DFT-HSE06 predicts that Au_Ga in zinc blende GaP (#216) (charge +1, spin 3/2, about Td symmetry, nucleus: Ga with 4 P at 2.36 Å, 7.7 Å from the atom with the most spin, mean of 12 alike) (remark: the ground state is unsure) has a site spin magnetisation (Voronoi-cell integration) of 0.005 electrons, an integrated p spin density inside the atomic PAW sphere of 0.004 electrons and an integrated d spin density inside the atomic PAW sphere of 0.002 electrons.
DD-PBE0 on HSE06 geometries gives Hg on Si's site in alpha-quartz SiO2 (P3221) (charge -1, spin 1/2, about C2 symmetry, nucleus: Si with 4 O at 1.59 to 1.63 Å, 3.21 Å from the atom with the most spin, mean of 2 alike) a site spin magnetisation (Voronoi-cell integration) of 0.000 electrons.
DFT-HSE06 gives Ni on La's site in hexagonal La2O3 (P-3m1) (charge -1, spin 1, about C3v symmetry, nucleus: La with 7 O at 2.33 to 2.80 Å, 3.32 Å from the atom with the most spin, mean of 3 alike) a site spin magnetisation (Voronoi-cell integration) of 0.000 electrons.
DFT-HSE06 gives Sn_Ga–v_Ga in beta-Ga2O3 (charge 0, spin 1, on the Ga site with 4 O at a mean 1.84 Å and the Ga site with 4 O at a mean 1.84 Å, about C2h symmetry, nucleus: Sn with 6 O at 2.03 to 2.06 Å, part of the defect, 3.68 Å from the atom with the most spin) a site spin magnetisation (Voronoi-cell integration) of -0.001 electrons.
r2SCAN on HSE06 geometries gives Co_Hf in HfZrO4 (#7) (polar orthorhombic phase, Hf and Zr in alternate (001) planes, charge -2, spin 3/2, about C1 symmetry, nucleus: Co with 6 O at 2.08 to 2.28 Å, part of the defect and with the most spin) a site spin magnetisation (Voronoi-cell integration) of 2.707 electrons.
PBEsol on HSE06 geometries predicts that La_Hf–Si_Hf in baddeleyite-type HfO2 (charge 0, spin 1/2, about C1 symmetry, nucleus: La with 7 O at 2.22 to 2.60 Å, part of the defect, 4.41 Å from the atom with the most spin) (remark: a lower, rearranged state exists) has a site spin magnetisation (Voronoi-cell integration) of 0.008 electrons.
DFT-HSE06 predicts that vanadium (V, which isn't a vacancy) on Si's site next to a vacancy of C in 4H-SiC (P63mc) (4H polytype, charge 0, spin 1/2, on the hexagonal site of C and the hexagonal site of Si, about Cs symmetry, nucleus: Si with 3 C at 1.88 to 1.93 Å, 2.72 Å from the atom with the most spin) has a site spin magnetisation (Voronoi-cell integration) of -0.181 electrons, a net s-electron spin within the atom's projector augmented-wave sphere of -0.026 electrons, an integrated p spin density inside the atomic PAW sphere of -0.072 electrons and an integrated d spin density inside the atomic PAW sphere of -0.001 electrons.
DFT-HSE06 predicts that Cl_Si in diamond cubic Si (#227) (charge 0, spin 1/2, about C1 symmetry, nucleus: Si with 4 Si at 2.35 to 2.36 Å, 3.63 Å from the atom with the most spin) (remark: may be spin-contaminated) has a site spin magnetisation (Voronoi-cell integration) of 0.035 electrons, a net s-electron spin within the atom's projector augmented-wave sphere of 0.005 electrons, an integrated p spin density inside the atomic PAW sphere of 0.008 electrons and an integrated d spin density inside the atomic PAW sphere of 0.002 electrons.
PBEsol on HSE06 geometries predicts that F_O–Hf_Y in cubic Y2O3 (charge -1, spin 1/2, on the Y site with 6 O at a mean 2.28 Å, about C1 symmetry, nucleus: Y with 6 O at 2.24 to 2.39 Å, 3.77 Å from the atom with the most spin) has a site spin magnetisation (Voronoi-cell integration) of 0.139 electrons.
DFT-HSE06 predicts that Nb_Zr–Y_Zr in monoclinic ZrO2 (charge +1, spin 1/2, about C1 symmetry, nucleus: Y with 7 O at 2.18 to 2.36 Å, part of the defect, 2.36 Å from the atom with the most spin) has a site spin magnetisation (Voronoi-cell integration) of -0.005 electrons, a net s-electron spin within the atom's projector augmented-wave sphere of -0.001 electrons, an integrated p spin density inside the atomic PAW sphere of -0.003 electrons and an integrated d spin density inside the atomic PAW sphere of -0.006 electrons.
r2SCAN on HSE06 geometries predicts that Ir_Sn in rutile SnO2 (charge +1, spin 1, about D2h symmetry, nucleus: Sn with 6 O at 2.06 to 2.08 Å, 5.87 Å from the atom with the most spin, mean of 4 alike) has a site spin magnetisation (Voronoi-cell integration) of 0.000 electrons.
r2SCAN on HSE06 geometries predicts that C on Al's site next to Ga on Al's site in alpha-Al2O3 (R-3c) (charge 0, spin 1/2, about C1 symmetry, nucleus: Ga with 6 O at 1.79 to 2.23 Å, part of the defect, 3.18 Å from the atom with the most spin) (remark: this charge is never the stable one) has a site spin magnetisation (Voronoi-cell integration) of 0.010 electrons.
DD-PBE0 on HSE06 geometries gives Ga_Si–H_i in zinc blende SiGe (an ordered alloy, charge -1, spin 1/2, about Cs symmetry, nucleus: Ga with 4 Ge at 2.40 to 2.41 Å, part of the defect, 4.36 Å from the atom with the most spin) (remark: this charge is never the stable one; probably depends on the cell's size) a site spin magnetisation (Voronoi-cell integration) of 0.006 electrons.
r2SCAN on HSE06 geometries predicts that Ti_i in ZB GaAs (charge +1, spin 3/2, about Td symmetry, nucleus: Ga with 4 As at 2.45 to 2.46 Å, 8.39 Å from the atom with the most spin, mean of 24 alike) has a site spin magnetisation (Voronoi-cell integration) of 0.002 electrons.
PBEsol on HSE06 geometries gives Ge on Si's site next to Mg on Si's site in β-Si3N4 (P63/m) (charge -1, spin 1/2, about Cs symmetry, nucleus: Si with 4 N at 1.65 to 1.77 Å, 3.48 Å from the atom with the most spin, mean of 2 alike) a site spin magnetisation (Voronoi-cell integration) of 0.002 electrons.
DD-PBE0 on HSE06 geometries gives Al on Si's site next to La on Hf's site in HfSiO4 (I41/amd) (charge -1, spin 1/2, about C1 symmetry, nucleus: La with 8 O at 2.30 to 2.48 Å, part of the defect, 4.8 Å from the atom with the most spin) a site spin magnetisation (Voronoi-cell integration) of 0.006 electrons.
DD-PBE0 on HSE06 geometries predicts that Si_Al–Ti_Al in wurtzite AlN (charge +1, spin 1/2, about C1 symmetry, nucleus: Al with 4 N at 1.88 to 1.90 Å, 3.02 Å from the atom with the most spin) has a site spin magnetisation (Voronoi-cell integration) of 0.004 electrons.
DD-PBE0 on HSE06 geometries gives W on Ga's site in wurtzite GaN (P63mc) (charge +2, spin 1/2, about Cs symmetry, nucleus: W with 4 N at 1.91 to 1.94 Å, part of the defect and with the most spin) a site spin magnetisation (Voronoi-cell integration) of 0.686 electrons.
DFT-HSE06 gives C_Ge–v_Ge in diamond-cubic Ge (#227) (at the measured lattice, charge -2, spin 1, about Cs symmetry, nucleus: Ge with 3 Ge at 2.49 to 2.52 Å, 4.19 Å from the atom with the most spin, mean of 2 alike) a site spin magnetisation (Voronoi-cell integration) of 0.181 electrons, a net s-electron spin within the atom's projector augmented-wave sphere of 0.051 electrons, an integrated p spin density inside the atomic PAW sphere of 0.069 electrons and an integrated d spin density inside the atomic PAW sphere of 0.001 electrons.